Computed values

MgPd4Sb (C2/m), neutral Pd-on-Mg antisite, 36-atom cell by PBEsol → average outward relaxation of the first-neighbor shell around the defect -0.003 Å, maximum host-atom displacement Δr_max 0.102 Å
monoclinic Ge7Si (Pm), neutral Si antisite on the Ge site (Si_Ge) (site 6 of 7), 32-atom cell, Si-rich by PBEsol → formation energy 0.0 eV
tetragonal Zr4NO (I4_1md), (110) slab, 10.7 Å film by vdW-DF3-opt2 (remark: doubtful: it includes the strain energy of another functional's geometry) → surface energy σ 2.5 J/m^2
ZrS2Br2, sheet by PBEsol → ionisation energy 6.1 eV
triclinic sodium calcium pyrophosphate (P-1), neutral Na-site vacancy (V_Na) (4-fold site), 48-atom cell, from the pure elements by PBEsol → formation energy 4.6 eV
monoclinic Ag2Au3Pt2 (C2/m) by r²SCAN → minimum atomic pair distance r_min 2.754 Å
Y2Fe3Al (P63/mmc) by BEEF-vdW → density of states within about 0.4 eV of the Fermi energy 0.979 states/eV per atom, near-E_F spin polarization -33.26 %, maximum spin magnetic moment on a single atom 1.676 Bohr magnetons
monoclinic Au8Pd2Y (C2/m), (100) slab, 7.2 Å film by HSE06 (remark: doubtful: it includes the strain energy of another functional's geometry) → surface energy σ 1.1 J/m^2
tetragonal AlAu2Pd2 (I4/mmm), (101) slab, 8.6 Å film by r²SCAN → mean nearest-neighbour distance 2.622 Å, height difference between the highest and lowest nuclei in the film 7.861 Å, minimum atomic pair distance r_min 2.444 Å
hexagonal Al2SrAs2 (P6_3/mmc), (11-20) slab, 8.0 Å film by HSE06 → computed minimum direct band gap 1.162 eV
L12 Mn3Sb (Pm-3m), (111) surface, 8.7 Å film by HSE06 (remark: doubtful: it includes the strain energy of another functional's geometry) → surface energy σ 1.5 J/m^2
tetragonal GaIn4Hf2 (P4/mbm), (100) slab, 15.0 Å film by LDA → E_vac − E_F 3.9 eV
monoclinic Cd8Se3Te5 (Cm), neutral Te-site vacancy (V_Te) (site 1 of 3), 32-atom cell by HSE06 → computed maximum gap around the Fermi energy 1.749 eV, computed highest occupied to lowest unoccupied eigenvalue gap 1.749 eV
pseudowollastonite-type strontium metasilicate, Na dopant on a Sr site (Na_Sr) (site 2 of 2), 1 in 6 by GAM (remark: doubtful: it includes the strain energy of another functional's geometry) → energy of substitution 4.9 eV
monoclinic ZnHg3Cd4S8 (Pm), neutral S-site vacancy (V_S) (site 7 of 8), 32-atom cell, from the pure elements by r2SCAN+SOC (remark: doubtful: it includes the strain energy of another functional's geometry) → formation energy 3.0 eV
ScSbSeTe2, As dopant on a Se site (As_Se) in a sheet, 1 in 4 by HSE06 → computed maximum gap around the Fermi energy 1.084 eV, computed highest occupied to lowest unoccupied eigenvalue gap 0.000 eV